the gas-phase addition MoO2(acac)2 + Si2H6 → MoO(SiH3O)(SiH3)(acac)2 (acac: acetylacetonate) was studied in transition-state theory with Eckart tunneling on ωB97M-V//ωB97X-D3(BJ) (remark: not checked against measurements; a lower saddle may exist; may be far slower at low pressure), where its log₁₀ of the second-order rate constant (cm³ molecule⁻¹ s⁻¹) in the infinite-pressure limit at 100 °C equals -39.7, its log₁₀ of the second-order rate constant (cm³ molecule⁻¹ s⁻¹) in the infinite-pressure limit at 200 °C equals -34.7, its log₁₀ of the second-order rate constant (cm³ molecule⁻¹ s⁻¹) in the infinite-pressure limit at 300 °C equals -31.4 and its log₁₀ of the second-order rate constant (cm³ molecule⁻¹ s⁻¹) in the infinite-pressure limit at 400 °C equals -29.0. Within r2SCAN, an N vacancy with added H near the interface of Si3N4 on the polar faces of GaN (1.2 Å into the amorphous Si3N4 from interface 1, the Ga face, (0001), of GaN against Si3N4) (remark: one site in one model; a metastable level in HSE06; the same calculation in HSE06 missed its lab check) is found to have a thermodynamic charge-state transition energy (+1/0) from the valence band top of GaN of 1.32 eV. Within rev-vdW-DF2, the band of the O-H stretch of weakly hydrogen-bonded OH bonded to three La (the lower in wavenumber of 2 such; one mode per cell) at the reacting site before the step O-H* + HfCl4 → O-HfCl3* + HCl on hydroxylated h-La2O3(0001) (10.0 OH nm⁻²) (slab model with a cell area of 1.2 nm²) (remark: not checked against measurements; one of several forms of this termination) is found to have an IR intensity per cell with the field normal to the surface of 6.1 km/mol. Within transition-state theory on PBEsol with r²SCAN+rVV10's prefactor, a single Ni atom adsorbed on Cu(110) at a biaxial strain of −3% (remark: not checked against measurements) is found to have a k_hop,2 per path, second-easiest direction (T = 25 °C) of 5.5e-18 s⁻¹, a k_hop,2 per path, second-easiest direction (T = 100 °C) of 5.9e-12 s⁻¹, a k_hop,2 per path, second-easiest direction (T = 250 °C) of 4.4e-05 s⁻¹ and a k_hop,2 per path, second-easiest direction (T = 400 °C) of 0.29 s⁻¹. Within PBE0-D3(BJ)//ωB97X-D3(BJ), the gas-phase formation of AlClF2 and SiF(CH3)3 from AlF3 and SiCl(CH3)3 via ligand exchange (remark: not checked against measurements; the saddle lies below the separated products) is found to have an enthalpy of activation at 298 K (singlet pathway, from separated reactants) of -23.3 kJ/mol. Within r²SCAN ΔSCF on HSE06 geometries, a Si atom (bonded to 1 H at 1.46 Å and 3 O at 1.60 to 1.64 Å; bonded to the added H; 1.8 Å into the amorphous SiO2 from the interface) at interstitial H (charge -1; 3.1 Å into the amorphous SiO2 from the interface) in a stack of HfO2 (monoclinic, (001) orientation) on SiO2 (amorphous) (remark: atoms' shifts narrowly missed their lab check; one small model of the interface; the frozen core made Si's shifts 12% too large in test molecules) is found to have a defect-induced shift in the Si 2p binding energy of the same atom of -0.43 eV. Sb in place of Si at the coincident-lattice interface between the Si-terminated (111) face of NiSi2 and the O-terminated (0001) face of α-quartz SiO2 (substitutional solute on the Si sublattice at 2.2 Å from the interfacial plane, 0.88 nm² per solute, 7:4 supercell matching, rotation 19.1°, in-plane strain in SiO2 of 2.4% and 2.4%) was studied in r2SCAN (remark: not checked against measurements; an idealized interface, with no sites tried inside the SiO2; the partner has distorted), where its E_seg relative to a substitutional site in bulk NiSi2 (negative if bound) equals -1.63 eV. the reaction N2* → 2 N* on Ir(211) precovered with 9.1 NH per nm² (1.09 nm² cell) was studied in harmonic transition-state theory on optB88-vdW//rev-vdW-DF2 (remark: the same calculation in rev-vdW-DF2 missed its lab check on clean surfaces' barriers; the barrier may be too high, as the path starts above the reactants' lowest state), where its log10 of the reverse rate coefficient in s⁻¹ per surface site at 300 °C, for unit coverages of the reacting species equals 4.2 and its log10 γ (reaction probability per gas-phase collision with the surface, no blocking by the layer, 300 °C) equals -24.4.